DFT results

*CHCHCHCCHO → *CHCHCHCCO + *H over Cu(111) by RPBE//rev-vdW-DF2 (remark: not checked against measurements) -> reaction energy for separately adsorbed reactants and products 0.48 eV
adlayer of MoCp on Mo(110), A = 1.75 nm² by r²SCAN+rVV10//rev-vdW-DF2 (remark: not checked against measurements; at best metastable in rev-vdW-DF2; a forced packing, past saturation) -> E_f per adsorbate at 4.6 nm⁻² (average, referenced to Mo(s), CH4(g) and H2(g)) 5.76 eV
the transition state of the gas-phase oxygen transfer CrO2Cl2 + CO → CrOCl2 + CO2, singlet path by ωB97X-D3(BJ) (remark: spin-contaminated) -> imaginary-mode wavenumber (magnitude) 650 cm-1, q_Hirshfeld (first reactant fragment) -0.12 e, magnitude of the net spin population on the first reactant's atoms 0.33
adsorbed Ru(CO) on Ru(10-15) by optB88-vdW//rev-vdW-DF2 (remark: the same calculation in rev-vdW-DF2 missed its lab check) -> energy of formation from Ru(s), CH4(g), H2O(g) and H2(g) 1.00 eV
methylated a-SiO2 slab modeling SiOCH, bearing 2.8 Si-CH3 groups and 1.4 OH groups per nm², reaction OH* + Si(OH)(OtBu)3 → C12H27O4Si* + H2O (Si(OH)(OtBu)3 = tris(tert-butoxy)(hydroxy)silane), lateral cell area 1.45 nm², under 10 Pa of gas by transition-state theory on optB88-vdW//r²SCAN+rVV10 (remark: r2SCAN+rVV10 missed its lab check on sticking probabilities; one patch of a glass that a learned potential made; the slab may have a lower form; with estimated vibrations) -> log10 of the net turnover frequency in s⁻¹ at 150 °C, neglecting competing reactions -5.9, log10 of the net turnover frequency in s⁻¹ at 250 °C, neglecting competing reactions -5.5, log10 of the net turnover frequency in s⁻¹ at 350 °C, neglecting competing reactions -5.3, log10 of the net turnover frequency in s⁻¹ at 450 °C, neglecting competing reactions -5.1
a 6-atom Ni cluster on bare AlN(10-10), lowest form found, unreacted with the surface by r²SCAN+rVV10 (remark: this method missed its lab check) -> cluster binding energy per atom vs. separated adatoms on the surface (positive = bound) 0.86 eV, ΔE per atom relative to bulk metal 1.15 eV, binding energy per atom relative to free atoms (positive = bound) 3.70 eV, splitting energy into 4-atom + 2-atom adsorbed clusters 0.99 eV, splitting energy into 3-atom + 3-atom adsorbed clusters 0.96 eV
amorphous hydrogenated silicon carbonitride (a-SiCN:H) containing 39 at.% hydrogen (Si36N22C28H54 model), reaction Si-H + H2O → Si-OH + H2 of one molecule with one Si-H bond, at one 1.5 Å bond picked as typical, with the attacked Si bonded to 1 H, 1 N and 2 C, and the leaving H to 1 Si, at the transition state by r²SCAN+rVV10 (remark: the glass is a bond-switching model) -> imaginary frequency ωi of the unstable mode in an otherwise rigid glass 1092 cm-1, distance of the departing hydrogen atom from the attacked silicon atom 1.77 angstrom, interatomic distance from the attacked Si center to the O of the reacting molecule 1.95 angstrom, d(O_molecule–H_transferred) 1.29 angstrom, H–H distance between the leaving and transferred atoms 0.96 angstrom
fluorinated (111) surface of cubic bixbyite In2O3, 3.4 F atoms/nm², reaction InCl* + 2 F* → In vacancy + InF2Cl(g) at a top In atom (originally bonded to 3 O and 3 F), cell area 1.78 nm² by ωB97M-V//r²SCAN+rVV10 (remark: not checked against measurements) -> E_des of the etch product 6.43 eV
surface reaction Al(CH2CHCH2)(CH3)2_ads → Al(CH2CHCH2)(CH3)_ads + CH3_ads at the Al/Co-terminated (110) surface of CoAl by harmonic transition-state theory on rev-vdW-DF2 (remark: this method missed its lab check on barriers; the path may not begin at the reactant's pose) -> lg(k_rev/s⁻¹) at 300 °C, site-normalised, unit coverages 5.3, log10 of the reactive uptake coefficient per gas-surface collision at T = 300 °C 0.0
Nb (space group Im-3m), free-standing 1.06 nm diameter [100] nanowire, 16 atoms per repeat by r2SCAN (remark: not checked against measurements; magnetic here, unlike the bulk, perhaps spuriously) -> excess energy with respect to bulk at 0 K 0.992 eV atom⁻¹, (E − E_bulk)/A at 0 K (A the nominal surface area) 2.30 J/m²
the reaction IrCl(CO)3(g) + 1/6 B2H6(g) → Ir(s) + 1/3 BCl3(g) + 3 CO(g) + 1/2 H2(g) by ωB97M-V with measured sublimation enthalpies (remark: this method missed its lab check) -> heat of reaction at 298 K (ΔH) 0.57 eV
amorphous InGaZnO4 (cooled at 270 K/ps), Zn atom (bonded to 4 O; 2.70 Å from the defect) at an O vacancy holding two H (charge +2; as one H on metal and a hydroxyl; the missing O was bonded to 2 In and 1 Ga; nearest metals Ga at 1.8 Å, In at 2.4 Å, Zn at 2.9 Å, In at 3.0 Å and In at 3.7 Å) by LAK on r²SCAN geometries (remark: such values missed their lab check; a learned potential made the glass) -> ⁶⁷Zn C_Q 25.0 MHz
the aqueous equilibrium [Pd(H2O)4]²⁺ + C2H3O2⁻ ⇌ [Pd(C2H3O2)(H2O)3]⁺ + H2O, ligand, in any protonation state: acetate by ωB97M-V/SMD//B3LYP-D4 with 12 explicit outer waters (remark: this method missed its lab check; the method's mean absolute error on like measurements is 1.8 log units; a structure keeps a stray imaginary mode) -> log₁₀ K_bind (25 °C) 5.8, standard Gibbs energy of reaction (ΔrG°) at 25 °C -33.2 kJ/mol
amorphous Al2O3 with 7.2 OH per 100 Å² of surface, reaction O-[C4H12NSi]* + MoOCl4 → O-MoOCl3* + [C4H12NSi]Cl at a full inhibitor layer of bis(dimethylamino)dimethylsilane (bound by SiMe2(NMe2)2 + H* → SiC4H12N* + C2H7N; 1.8 per nm²), less one molecule per cell,, lateral cell area 1.11 nm², under 10 Pa of gas by transition-state theory on HSE06-D3(BJ)//r²SCAN+rVV10 (remark: not checked against measurements; an unconfirmed saddle; one patch of a glass that a learned potential made; other bonds change too; the slab has a lower form; with estimated vibrations) -> log10 of the surface reaction rate constant relative to the adsorbed state, k in s⁻¹, T = 400 °C 7.2
hydroxylated m-HfO2(-111) (2.3 terminal OH and 2.3 μ-OH per nm²), band of the umbrella of CH3 bonded to N (2 modes per cell) at the reacting site after the step O-H* + SiMe2(NMe2)2 → O-SiMe2(NMe2)* + HNMe2, simulation cell of 1.3 nm² by r²SCAN+rVV10 (remark: such values missed their lab check in r2SCAN+rVV10; the product may have lower forms) -> mean harmonic wavenumber weighted by IR intensity 1446 cm-1
diamond cubic Si (space group Fd-3m), C–C complex (C_Si–C_i), charge -1, spin 1/2, about C2v symmetry, nucleus: Si with 1 C at 1.89 Å and 3 Si at 2.35 to 2.42 Å, 1.89 Å from the atom with the most spin, mean of 2 alike by HSE06 (remark: the isotropic part lacks core polarization) -> eigenvalue of A(²⁹Si) closest to zero 33.1 MHz, intermediate-magnitude principal value of the ²⁹Si hyperfine tensor 34.9 MHz, ²⁹Si HF tensor principal value Aii (largest in magnitude) 36.1 MHz
Ti solutes at the symmetric Σ11 (113)[1-10] tilt boundary in fcc Al, substitutional solute on the Al site, 1.08 atoms nm⁻² by r2SCAN -> smallest distance between an titanium atom and any aluminum atom 2.77 angstrom, expansion normal to the boundary relative to the clean boundary 0.00 angstrom
2H-MoSe2, B interstitial (B_i), best-case growth conditions for incorporation, μ_B = -0.07 eV with the elemental standard state as zero by r²SCAN+rVV10 with HSE06 band edges (remark: a lower state may be missing; not checked against measurements) -> defect formation energy at the valence band maximum (q = +3) 2.85 eV, defect formation energy at the valence band maximum (q = +2) 2.90 eV, defect formation energy at the valence band maximum (q = +1) 2.34 eV, defect formation energy at the valence band maximum (q = 0) 2.88 eV, defect formation energy at the valence band maximum (q = -1) 3.65 eV, ΔHf (EF = E_VBM + Eg/2) 2.88 eV
non-crystalline In-Zn oxide of metal composition In:Zn = 1:2, O atom (bonded to 1 In and 3 Zn; 3.48 Å from the defect) at interstitial H (charge -1; as a hydroxyl; nearest metals Zn at 2.5 Å, Zn at 2.5 Å, In at 2.5 Å, Zn at 2.6 Å and Zn at 2.8 Å) by r2SCAN (remark: such values missed their lab check; a learned potential made the glass; metals trap two of the electrons, and in HSE06 such forms are almost never as stable as charge +1) -> electric quadrupole coupling constant C_Q of the O-17 nucleus 2.19 MHz, asymmetry parameter η of the electric field gradient tensor 0.02
Ti-doped tetragonal ZrO2 (P42/nmc) with 18.8% of the cation sites substituted, cell and ions relaxed to zero stress, single Zr26Ti6O64 SQS cell by r²SCAN+rVV10 (remark: this method missed its lab check; the tetragonal cell is distorted, and is tetragonal only on average) -> relative energy (polar Pca2_1 phase = 0) -2.6 meV per formula unit
Ru2Si (space group Pnma), structure optimized with r2SCAN, axes chosen so that c > a > b by HSE06 -> ballistic-limit conductance per cross-sectional area, current crossing the (001) plane 0.522 ×10¹⁵ S/m², ballistic-limit conductance per cross-sectional area, current crossing the (100) plane 0.439 ×10¹⁵ S/m², ballistic-limit conductance per cross-sectional area, current crossing the (010) plane 0.761 ×10¹⁵ S/m², ballistic-limit conductance per cross-sectional area, current crossing the (110) plane 0.652 ×10¹⁵ S/m², ballistic-limit conductance per cross-sectional area, current crossing the (101) plane 0.500 ×10¹⁵ S/m², ballistic-limit conductance per cross-sectional area, current crossing the (011) plane 0.710 ×10¹⁵ S/m²
otherwise clean Ge(001)-2×1 with an in-plane strain of +1.5%, reaction H* + H* → H2(g) (recombinative desorption) at the two atoms of one dimer (Ge-H and Ge-H), surface supercell of 2.64 nm² by transition-state theory on RPBE//r²SCAN+rVV10 (remark: r2SCAN+rVV10 missed its lab check on barriers) -> log10 of the rate coefficient for crossing the barrier, in s⁻¹, at 300 °C -0.9, log10 of the rate coefficient for crossing the barrier, in s⁻¹, at 400 °C 1.3, log10 of the rate coefficient for crossing the barrier, in s⁻¹, at 500 °C 2.9
gas-phase DEA reaction IrCl2Br2 + e⁻ → IrCl2Br + Br⁻ by B2GP-PLYP-D3(BJ)//ωB97X-D3(BJ) (remark: not checked against measurements; a ground state's spin is unsure) -> thermochemical threshold at 0 K -1.33 eV
reaction Rh(acac)3* → Rh(acac)2* + acac* on Si-terminated MnP-type RhSi(011) (axes b < a < c), acac: acetylacetonate by r²SCAN+rVV10//rev-vdW-DF2 (remark: the same calculation in rev-vdW-DF2 missed its lab check; the path may rise further; only an estimate, as no saddle converged) -> activation energy from the adsorbed reactant 0.57 eV, transition-state energy referenced to the vapor-phase reactant -1.53 eV
CoSi (space group P2_13), Zn substitutional on Si (Zn_Si) by RPBE (remark: not checked against measurements) -> formation energy relative to the most stable Zn site in the extreme Co-rich limit, where a native defect has zero formation energy 0.00 eV, formation energy relative to the most stable Zn site in the extreme Si-rich limit, where a native defect has zero formation energy 0.56 eV, relative formation energy of Zn (most stable site = 0) at chemical potentials midway between the two limits 0.00 eV
gaseous Sn(OAc)2, name: bis(acetato)tin by binary-encounter-Bethe (BEB) theory on Hartree-Fock orbitals with an ωB97M-V threshold (remark: not checked against measurements) -> peak electron-impact TICS 16.7 Å², electron energy at the ionization cross section maximum 86 eV
excess Ru atom in non-crystalline Si4O5N2, Fermi energy at midgap by HSE06 on r²SCAN geometries (remark: not checked against measurements; a learned potential made the glass) -> most stable charge state 0.00 e
interstitially O-doped (011) twin boundary of C54-TiSi2, solute loading 3.53 atoms nm⁻², a the shortest axis, c the longest by PBEsol + Landauer transport (remark: the same calculation in r2SCAN missed its lab check on pure metals' clean boundaries) -> change in specific resistance relative to the clean grain boundary 0.863 fΩ m², specific resistance (resistance × area) 1.64 fΩ m², average probability of electron reflection 50.1 %, Landauer conductance per unit cross-sectional area 0.3052 ×10¹⁵ S/m²
intrinsic stacking fault (ISF) on the (111) plane of random zincblende Zn0.667Be0.333Se, solute atoms not allowed to segregate by r2SCAN -> normal displacement across the fault (positive for expansion) 0.027 angstrom
the gas-phase dissociative electron attachment e⁻ + BH2(OMe) → BH2⁻ + OCH3 by B2GP-PLYP-D3(BJ)//ωB97X-D3(BJ) (remark: not checked against measurements; a ground state's spin is unsure) -> thermochemical threshold at 0 K 5.81 eV
amorphous In-Ga-Zn oxide (In:Ga:Zn = 4:1:1), In atom (neighbours O at 2.11, 2.12, 2.14, 2.26, 2.32 and 2.38 Å; H at 2.20 Å; nearest metal In at 3.24 Å; 2.2 Å from the defect) at interstitial H (charge 0; as H on metal; nearest metals In at 2.2 Å, In at 2.6 Å, Ga at 2.6 Å, In at 2.7 Å and In at 3.0 Å) by HSE06 on r²SCAN geometries (remark: a learned potential made the glass; the structure isn't a minimum in HSE06; this method's Ga and In couplings were 30 to 70% too small in two measured radicals; the isotropic part lacks core polarization; this form is never the stable one in HSE06) -> ¹¹⁵In isotropic hyperfine coupling constant -367 MHz, principal ¹¹⁵In hyperfine coupling constant of least magnitude -347 MHz, principal value of A(¹¹⁵In) with the second-largest magnitude -375 MHz, principal value of A(¹¹⁵In) with the largest magnitude -380 MHz
β-Si3N4(0001) surface with 6.0 NH2/nm² and 6.0 NH/nm², reaction N-H* + SiH2Cl2 → N-SiH2Cl* + HCl (first ligand exchange), surface supercell of 1.50 nm² by ωB97M-V//r²SCAN+rVV10 with a CCSD(T) cluster correction (remark: r2SCAN+rVV10 missed its lab check on barriers; the saddle may be that of another motion) -> activation energy with respect to the adsorbed reactant 0.37 eV, TS energy vs. separated reactants -0.12 eV, barrier for the back reaction of the adsorbed products 0.48 eV, max(Ej − Ei) over all states i and later states j of the reaction path, including the desorbed state 0.56 eV